Calculations on LiCaLuF6 (space group P3) (+0.8% uniaxial strain parallel to [1-100]) with SG4 (remark: doubtful) yield a m_h* (harmonic average over directions) of 9.041 m_e.
With PET-MAD-S 1.6 (machine-learned potential), we obtain for TaW4MoN6 (space group P-6m2) an elastic stiffness constant C44 of 82.22 GPa, a Voigt-Reuss-Hill Poisson ratio ν_VRH of 0.328, a v_L (polycrystal) of 5.651 km/s, a v_t (polycrystal) of 2.859 km/s and a Debye temperature (elastic) of 439.6 K.
Calculations on C15 HfFe2 (space group Fd-3m) with HSE06 yield a bulk modulus B_0 of 144 GPa.
With r2SCAN, we obtain for Mg4Co2NiZn (space group R-3m) a v_t (polycrystal) of 3.125 km/s and a Debye temperature (elastic) of 416.7 K.
Calculations on AlB3N3P (space group P-6m2) with r²SCAN+rVV10 yield a m_h* (harmonic average over directions) of 0.544 m_e and a median photon energy of the optical transitions of 5.733 eV.
Calculations on ordered InTe0.5Se0.5 (space group P-6m2) (P-6m2-type order, 0% pairs of dissimilar atoms) with rev-vdW-DF2 yield an atomic volume of 33 A^3/atom.
With r2SCAN, we obtain for NbCu7 (space group Fm-3m) a magnetic moment of 0.2 Bohr magnetons per atom.
Calculations on SrLa2Te2F4 (space group I4/mmm) with r2SCAN yield an elastic stiffness constant C13 of 51.10 GPa, an elastic stiffness constant C33 of 89.05 GPa, an elastic stiffness constant C44 of 42.20 GPa, a Voigt-Reuss-Hill Poisson ratio ν_VRH of 0.269, a v_L (polycrystal) of 4.497 km/s and a v_t (polycrystal) of 2.529 km/s.
Calculations on B5P2NSb2 (space group R3m) with HLE17 yield an average DOS within approximately ±0.2 eV of the Fermi level of 0.059 states/eV per atom.
Calculations on U2NiZnSn2 (space group P-6m2) ((0001) plane strained biaxially by +1%) with r2SCAN yield a magnetic moment of 1.1 Bohr magnetons per atom.
Calculations on CaAg6Ge2 (space group P4/mmm) with HSE06 yield an E_form of -0.2 eV atom⁻¹.
With SevenNet-l3i5 (machine-learned potential), we obtain for CrRu3Co2 (space group Amm2) a bulk modulus B_0 of 242 GPa.